Calculations on the band of the umbrella of CH3 bonded to N (6 modes per cell) at the reacting site after the step O-SiMe3* + Sn(NMe2)4 → O-Sn(NMe2)3* + SiMe3(NMe2) (earlier: SiMe3(NMe2) binds at O-H and loses NMe2 as HNMe2) on α-cristobalite SiO2(101) surface with 4.9 single silanol groups per nm² (simulation cell of 1.6 nm²) with rev-vdW-DF2 (remark: not checked against measurements; the product may have lower forms) yield an infrared intensity per cell for polarization perpendicular to the surface of 3.1 km/mol.